Computed values

* monoclinic silver zinc aluminum sulfide (AgZnAlS3) (Cm, No. 8): GGA-PBEsol formation energy -0.77 eV/atom
* orthorhombic Pd-Sn compound Pd3Sn (Pmmn, No. 59): MS-B86bl formation energy -0.53 eV/atom